crystal  space group  system  functional  result
KLaTiO4  P4/nmm  (100) surface, 9.5 Å film  PBEsol  average nearest-neighbor distance ⟨d_NN⟩ 2.100 Å; slab thickness between the outermost nuclei 7.989 Å; shortest interatomic distance 1.720 Å
ordered Zr0.5Ti0.5Si (100) surface  Pmn21, No. 31  7.4 Å thick film  PBEsol  average nearest-neighbor distance ⟨d_NN⟩ 2.487 Å; slab thickness between the outermost nuclei 5.702 Å; shortest interatomic distance 2.372 Å
AlBN2 (11-20) surface  P3m1, No. 156  4.3 Å thick film  PBE  average nearest-neighbor distance ⟨d_NN⟩ 1.612 Å; slab thickness between the outermost nuclei 3.264 Å; shortest interatomic distance 1.423 Å
Mn2GaSi (100) surface  Pmn21, No. 31  3.8 Å thick film  PBE  average nearest-neighbor distance ⟨d_NN⟩ 2.455 Å; slab thickness between the outermost nuclei 2.771 Å; shortest interatomic distance 2.409 Å
ordered GaP0.5As0.5 (11-20) surface  P3m1, No. 156  4.0 Å thick film  PBE  average nearest-neighbor distance ⟨d_NN⟩ 2.343 Å; slab thickness between the outermost nuclei 2.584 Å; shortest interatomic distance 2.311 Å
CuCl  -  (110)-oriented film, approximately 9 Å thick, with Br on the outermost Cl sites  PBEsol  average nearest-neighbor distance ⟨d_NN⟩ 2.277 Å; geometric thickness (center to center of the outermost atoms) 8.267 Å; minimum distance d_min from a substitution site to any atom in the rest of the slab 2.339 Å
Ni2Cu5 (100) surface  C2/m, No. 12  7.9 Å thick film  PBE  average nearest-neighbor distance ⟨d_NN⟩ 2.468 Å; slab thickness between the outermost nuclei 7.213 Å; shortest interatomic distance 2.415 Å
L1₀-ordered AuAg (101) surface  -  12.0 Å thick film  PBE  average nearest-neighbor distance ⟨d_NN⟩ 2.907 Å; slab thickness between the outermost nuclei 9.611 Å; shortest interatomic distance 2.894 Å
LiBaBi (10-10) surface  P-62m, No. 189  7.3 Å thick film  PBE  average nearest-neighbor distance ⟨d_NN⟩ 3.201 Å; slab thickness between the outermost nuclei 6.103 Å; shortest interatomic distance 2.933 Å
Sc2SnO5 (001) surface  Cmcm, No. 63  10.4 Å thick film  PBEsol  average nearest-neighbor distance ⟨d_NN⟩ 1.988 Å; slab thickness between the outermost nuclei 8.460 Å; shortest interatomic distance 1.848 Å
MgIn5 (10-10) surface  P-62m, No. 189  20.2 Å thick film  PBE  average nearest-neighbor distance ⟨d_NN⟩ 3.233 Å; slab thickness between the outermost nuclei 18.33 Å; shortest interatomic distance 3.182 Å
ordered NiGe0.5Si0.5 (001) surface  P21/m, No. 11  5.7 Å thick film  PBEsol  average nearest-neighbor distance ⟨d_NN⟩ 2.279 Å; slab thickness between the outermost nuclei 4.416 Å; shortest interatomic distance 2.250 Å
rock-salt ZrN (001) surface  -  4.6 Å thick film  PBEsol  average nearest-neighbor distance ⟨d_NN⟩ 2.220 Å; slab thickness between the outermost nuclei 2.321 Å; shortest interatomic distance 2.220 Å
fcc Co (111) surface  -  16.0 Å thick film  PBEsol  average nearest-neighbor distance ⟨d_NN⟩ 2.419 Å; slab thickness between the outermost nuclei 13.95 Å; shortest interatomic distance 2.401 Å
α-MoSi2 (110) surface  -  9.1 Å thick film  PBE  average nearest-neighbor distance ⟨d_NN⟩ 2.551 Å; slab thickness between the outermost nuclei 6.820 Å; shortest interatomic distance 2.525 Å
LiBGeO4 (100) surface  I-4, No. 82  9.1 Å thick film  PBE  average nearest-neighbor distance ⟨d_NN⟩ 1.578 Å; slab thickness between the outermost nuclei 8.215 Å; shortest interatomic distance 1.451 Å